First-principles data

a-SiO2 (4.1 OH/nm²), MoO2Br2 adsorbed on a full inhibitor layer of bis(dimethylamino)dimethylsilane (bound by SiMe2(NMe2)2 + H* → SiC4H12N* + C2H7N; 2.1 per nm²), less one molecule per cell,, 1.45 nm² periodic slab, gas held at 10 Pa | transition-state theory on optB88-vdW//r2SCAN+rVV10 (remark: not checked against measurements; one patch of a glass that a learned potential made; the reference layer relaxed to a lower form; the slab has a lower form; with estimated vibrations) | base-10 logarithm of the equilibrium fractional coverage of the intact adsorbate at 400 °C, without reactions: -8.1